DFT results

At the HSE06 level, the (010) surface of alpha-RuP4 (P21/c) (7.0 Å film) shows a specific surface energy of 1.98 J/m2.

At the HSE06 level, La4CoTe2(100) (I4/mmm, No. 139) (film thickness 4.8 Å) (remark: doubtful: it includes the strain energy of another functional's geometry) shows a specific surface energy of 0.61 J/m2.

According to HSE06, Mo3Ru5(11-20) (P-6m2, No. 187) (film thickness 4.1 Å) (remark: doubtful: it includes the strain energy of another functional's geometry) has a specific surface energy of 2.89 J/m2.

At the r²SCAN level, the (001) surface of ScGe2 (Cmcm) (7.6 Å film) shows a specific surface energy of 1.15 J/m2.

At the optB86b-vdW level, Be2Hf(11-20) (P6/mmm, No. 191) (film thickness 15.1 Å) (remark: doubtful: it includes the strain energy of another functional's geometry) shows a specific surface energy of 2.80 J/m2.

According to SevenNet-0 (machine-learned potential), BaNiSnGe2(100) (I4mm, No. 107) (film thickness 6.9 Å) has a specific surface energy of 0.43 J/m2.

According to r2SCAN+D3(BJ), the (100) surface of RuNbO4 (P-421m) (9.6 Å film) has a specific surface energy of 1.72 J/m2.

According to PET-OMAD-S (machine-learned potential), BaAgAsTe3(110) (P21/m, No. 11) (film thickness 11.6 Å) has a specific surface energy of 0.33 J/m2.

According to PBEsol, the (100) surface of Cu2PS4 (I-42m) (13.3 Å film) has a specific surface energy of 0.36 J/m2.

At the r2SCAN+D3(BJ)-ATM level, the (100) surface of Ra2TeF2 (I4/mmm) (8.9 Å film) shows a specific surface energy of 0.80 J/m2.

According to PBEsol, Zr2NbIn(110) (P4/mmm, No. 123) (film thickness 7.5 Å) has a specific surface energy of 1.74 J/m2.

At the PBEsol level, La4As2TeS(110) (Imma, No. 74) (film thickness 6.1 Å) shows a specific surface energy of 0.61 J/m2.

According to r²SCAN, Rb2PdCl3I(110) (Amm2, No. 38) (film thickness 6.2 Å) has a specific surface energy of 0.19 J/m2.

At the LDA level, Ta4MoCr(110) (P4/mmm, No. 123) (film thickness 11.2 Å) (remark: doubtful: it includes the strain energy of another functional's geometry) shows a specific surface energy of 2.85 J/m2.

According to r2SCAN+rVV10, InAl5(110) (P4/mmm, No. 123) (film thickness 4.2 Å) has a specific surface energy of 1.02 J/m2.

According to PBEsol, the (100) surface of Ni2HfGe2 (P4/nmm) (3.8 Å film) has a specific surface energy of 1.53 J/m2.

According to HISS, MgLuAlO4(11-20) (R3m, No. 160) (film thickness 6.7 Å) (remark: doubtful: it includes the strain energy of another functional's geometry) has a specific surface energy of 1.23 J/m2.

At the PBEsol level, BaAu2GaSi(100) (P4/nmm, No. 129) (film thickness 9.1 Å) shows a specific surface energy of 0.85 J/m2.

According to PBEsol, AgSn4(101) (P4/nbm, No. 125) (film thickness 8.8 Å) has a specific surface energy of 0.54 J/m2.

At the PET-OMat-S (machine-learned potential) level, Hf2AlB6(10-10) (P6/mmm, No. 191) (film thickness 9.2 Å) shows a specific surface energy of 2.98 J/m2.

According to PBEsol, LiMgH3(11-20) (R-3, No. 148) (film thickness 7.4 Å) has a specific surface energy of 0.65 J/m2.

At the r²SCAN level, MgHfPtPd(110) (F-43m, No. 216) (film thickness 11.4 Å) shows a specific surface energy of 1.49 J/m2.

According to LDA, Hf2ZnIn(110) (P4/mmm, No. 123) (film thickness 6.4 Å) has a specific surface energy of 1.76 J/m2.

According to r²SCAN, HfPd6Zn5(010) (Cmmm, No. 65) (film thickness 12.0 Å) has a specific surface energy of 1.52 J/m2.